We ran HSE06 on P hopping between interstitial positions in ordered zinc-blende Si0.5Ge0.5 (1- charge state) and found that its migration barrier in all three dimensions is 0.71 eV.

When Ru hopping between interstitial positions in θ-Al2O3 (1+ charge state, unpaired electrons: 1) is calculated with RPA+ on r2SCAN's orbitals (remark: this method missed its lab check), the diffusion barrier along [0 1 0] is 0.73 eV.